Calculated properties

Crystal, Symmetry, Functional, Effective Bohr radius of a hydrogenic donor [angstrom], Static dielectric constant for point-charge screening
Ba2S3, #109, r2SCAN+rVV10, 4.2, 12.7